Computed values

TaCo3 (space group I4/mmm); PBEsol; ΔEf: -0.22 eV atom⁻¹
cubic Nb₃Sb (space group Pm3̄n); SevenNet-0 (machine-learned potential); ΔEf: -0.23 eV atom⁻¹
tetragonal NiCuSn₄ (space group P4/mmm); optB88-vdW (remark: doubtful: it includes the strain energy of another functional's geometry); ΔEf: 0.06 eV atom⁻¹
trigonal TaV₅ (space group P3̄m1); HSE06 (remark: doubtful: it includes the strain energy of another functional's geometry); ΔEf: 0.04 eV atom⁻¹
monoclinic HfZrN (space group P2/m); SG4 (remark: doubtful: it includes the strain energy of another functional's geometry); ΔEf: -1.32 eV atom⁻¹
HfGe (space group Pnma); HSE06; ΔEf: -0.72 eV atom⁻¹
tetragonal YGaSiGe (space group P4/mmm), 1 + 1 superlattice; HSE06; ΔEf: -0.39 eV atom⁻¹
tetragonal ZrTiSi (space group P4/nmm), 1 + 1 superlattice; PBEsol; ΔEf: -0.50 eV atom⁻¹
orthorhombic W₂CoIr (space group Pmma), 2 + 2 superlattice; PET-OMat-S (machine-learned potential); ΔEf: -0.10 eV atom⁻¹
HfZrTi2Te8 (space group P2/m), 1 + 1 superlattice; r²SCAN+D3(BJ); ΔEf: -0.91 eV atom⁻¹
monoclinic HfFeIr₂Co₂AlGa (space group Pm), 2 + 2 superlattice; MACE-MPA-0 (machine-learned potential); ΔEf: -0.51 eV atom⁻¹
orthorhombic YNiPtB₂C (space group Cmme), 1 + 1 superlattice; r²SCAN; ΔEf: -0.66 eV atom⁻¹
hexagonal PdPtNi₆ (space group P6̄m2), 1 + 1 superlattice; r²SCAN; ΔEf: -0.01 eV atom⁻¹
rhombohedral CuCNSe (space group R3m); RPA@r²SCAN; ΔEf: 0.25 eV atom⁻¹
Sc4SbAsS2 (space group R-3m), 2 + 2 superlattice; PET-OMat-S (machine-learned potential); ΔEf: -1.50 eV atom⁻¹
LaVN2 (space group P4/mmm); LDA (remark: doubtful: it includes the strain energy of another functional's geometry); ΔEf: -1.44 eV atom⁻¹